Computed values

- trigonal Pb₂CdS₃ (P3m1): DD-r²SCANH with spin-orbit coupling lowest direct band-to-band transition energy minus band gap in DD-r2SCANH 0.16 eV